Relaxed structures from a DFT study of Co(acac)3 adsorbed on Si-terminated CoSi2(111) precovered with 16.1 Si per nm²

They can include metastable forms and reference structures, such as a clean host or a free molecule. Learned potentials proposed many of the starting structures, and made any amorphous part.

A slab (C15Co49H21O6Si120, net moment 1 μB), relaxed in rev-vdW-DF2 with the first 72 atoms held:
211
Lattice="13.1029 0 0 -6.5515 11.3475 0 0 0 35" pbc="T T F"
Si 4.368 0 6
Si 10.919 0 6
Si 1.092 1.891 6
Si 7.643 1.891 6
Si -2.184 3.783 6
Si 4.368 3.783 6
Si 1.092 5.674 6
Si 7.643 5.674 6
Si -2.184 7.565 6
Si 4.368 7.565 6
Si -5.46 9.456 6
Si 1.092 9.456 6
Co 2.184 0 6.772
Co 8.735 0 6.772
Co -1.092 1.891 6.772
Co 5.46 1.891 6.772
Co 2.184 3.783 6.772
Co 8.735 3.783 6.772
Co -1.092 5.674 6.772
Co 5.459 5.674 6.772
Co -4.368 7.565 6.772
Co 2.184 7.565 6.772
Co -1.092 9.456 6.772
Co 5.459 9.456 6.772
Si 0 0 7.544
Si 6.551 0 7.544
Si 3.276 1.891 7.544
Si 9.827 1.891 7.544
Si 0 3.783 7.544
Si 6.551 3.783 7.544
Si -3.276 5.674 7.544
Si 3.276 5.674 7.544
Si 0 7.565 7.544
Si 6.551 7.565 7.544
Si -3.276 9.456 7.544
Si 3.276 9.456 7.544
Si 2.184 0 9.088
Si 8.735 0 9.088
Si -1.092 1.891 9.088
Si 5.46 1.891 9.088
Si 2.184 3.783 9.088
Si 8.735 3.783 9.088
Si -1.092 5.674 9.088
Si 5.459 5.674 9.088
Si -4.368 7.565 9.088
Si 2.184 7.565 9.088
Si -1.092 9.456 9.088
Si 5.459 9.456 9.088
Co 0 0 9.861
Co 6.551 0 9.861
Co 3.276 1.891 9.861
Co 9.827 1.891 9.861
Co 0 3.783 9.861
Co 6.551 3.783 9.861
Co -3.276 5.674 9.861
Co 3.276 5.674 9.861
Co 0 7.565 9.861
Co 6.551 7.565 9.861
Co -3.276 9.456 9.861
Co 3.276 9.456 9.861
Si 4.368 0 10.633
Si 10.919 0 10.633
Si 1.092 1.891 10.633
Si 7.643 1.891 10.633
Si -2.184 3.783 10.633
Si 4.368 3.783 10.633
Si 1.092 5.674 10.633
Si 7.643 5.674 10.633
Si -2.184 7.565 10.633
Si 4.368 7.565 10.633
Si -5.46 9.456 10.633
Si 1.092 9.456 10.633
Si 3.262 1.864 12.167
Si 9.84 1.883 12.176
Si -0.006 3.778 12.181
Si 6.559 3.779 12.168
Si -3.255 5.675 12.175
Si 3.257 5.685 12.167
Si -0.011 7.562 12.183
Si 6.559 7.574 12.174
Si -3.285 9.444 12.178
Si 3.258 9.467 12.174
Si -0.001 11.338 12.176
Si 6.549 11.343 12.182
Co 7.66 1.889 12.939
Co 4.342 3.773 12.895
Co 7.674 5.675 12.929
Co 4.356 7.589 12.927
Co -2.19 11.323 12.95
Co 1.09 1.886 12.96
Co 10.919 3.778 12.963
Co 1.082 5.673 12.96
Co -2.189 7.569 12.982
Co 1.078 9.454 12.966
Co 7.641 9.455 12.976
Co 4.369 11.337 12.969
Si 5.463 1.883 13.644
Si 5.463 5.679 13.592
Si 12.004 1.885 13.726
Si 2.162 3.782 13.715
Si 8.749 3.779 13.723
Si -1.103 5.671 13.736
Si -4.363 7.571 13.746
Si 2.171 7.566 13.718
Si 5.46 9.461 13.743
Si -4.373 11.343 13.732
Si 2.188 11.335 13.727
Si -1.093 9.443 13.76
Si 4.331 3.765 15.136
Si 7.692 1.864 15.211
Si 7.693 5.667 15.201
Si 4.337 7.595 15.197
Si -2.198 11.295 15.23
Si 1.053 1.884 15.25
Si 10.903 3.769 15.271
Si 1.042 5.665 15.251
Si -2.196 7.57 15.297
Si 1.089 9.421 15.263
Si -5.453 9.468 15.274
Si 4.368 11.322 15.278
Co 5.448 5.646 15.872
Co 5.463 1.907 15.977
Co 2.189 0.009 16.123
Co 12.004 1.877 16.074
Co 2.172 3.787 16.143
Co 8.717 3.768 16.133
Co -1.114 5.668 16.09
Co 2.175 7.544 16.104
Co 8.716 7.561 16.144
Co 5.455 9.423 16.145
Co 2.182 11.322 16.104
Co -1.087 9.464 16.177
Si 3.293 1.901 16.518
Si 6.544 3.785 16.502
Si 3.305 5.673 16.526
Si 6.545 0.029 16.6
Si 6.518 7.507 16.564
Si 9.83 1.876 16.812
Si -0.029 3.774 16.802
Si 9.815 5.66 16.844
Si -0.011 7.546 16.825
Si 3.264 9.433 16.832
Si 6.542 11.334 16.808
Si -3.281 9.451 16.853
Si 5.479 5.449 18.092
Si 5.382 1.908 18.226
Si 12.031 1.82 18.396
Si -1.124 5.622 18.418
Si 2.165 7.525 18.428
Si 2.166 11.324 18.43
Si 8.688 3.713 18.477
Si 2.133 3.762 18.486
Si 8.693 7.454 18.492
Si 5.394 9.333 18.495
Si -1.119 9.42 18.542
Si -4.425 11.242 18.459
Si 6.483 0.118 19.331
Si 3.229 1.829 19.283
Si 3.43 5.645 19.26
Si 6.415 7.257 19.273
Si 9.874 1.84 19.412
Si -0.064 3.726 19.471
Si 9.826 5.581 19.485
Si -0.018 7.476 19.487
Si -3.338 9.357 19.504
Si 3.201 9.414 19.491
Si 6.493 11.248 19.47
Si 6.538 3.59 19.586
O 3.432 2.001 20.946
O 6.485 4.883 20.855
C 5.88 6.212 20.919
O 6.416 2.498 20.97
C 4.349 6.049 21.037
C 6.391 1.052 21.128
H 3.879 7.032 21.244
H 8.547 0.989 21.478
C 5.157 0.582 21.835
C 3.879 1.002 21.782
C 7.617 0.628 21.939
H 1.948 4.176 21.894
H 1.968 0.072 22.044
H 1.885 5.954 22.021
H 1.116 10.877 22.002
C 3.875 5.074 22.052
C 6.475 6.933 22.131
H 7.572 6.968 22.052
H 10.811 2.922 22.249
H 6.091 7.966 22.165
C 2.409 5.056 22.378
O 8.323 3.963 22.493
H -1.209 11.11 22.536
Co 6.481 3.948 22.557
O 4.598 4.234 22.642
C 2.791 0.473 22.66
H -2.293 4.628 22.696
H 7.55 1.035 22.96
C 10.578 3.621 23.072
H 6.208 6.436 23.082
H 2.374 1.293 23.267
H -3.393 11.031 23.328
C 9.116 3.52 23.404
H 2.276 4.94 23.463
H -1.888 3.384 23.933
O 6.34 3.176 24.226
C 8.683 2.961 24.616
C 7.334 2.831 24.97
H 9.437 2.621 25.325
H 6.326 1.345 26.133
C 6.94 2.244 26.298
H 7.813 1.979 26.906
H 6.316 2.962 26.85
